rev-vdW-DF2 gives the reaction Mo(CH2CHCH2)Cp(CO)2* + O* → Mo(CH2CHCH2)(CO)2* + cyclo[CH(O)CHCHCHCH]* on Mo(110) precovered with 9.1 O per nm² (1.75 nm² of surface per periodic cell) (remark: this method missed its lab check on clean surfaces' barriers; the layer rearranges into a higher form than its reference, and a lower one may exist; the clean surface's value is doubtful; the barrier may be too low, as DFT didn't follow the whole path; only an estimate, as no saddle converged; the clean surface's cell may differ in width; it binds differently on the clean surface) a transition-state energy relative to that on the clean surface, both referenced to the gas phase of 2.45 eV.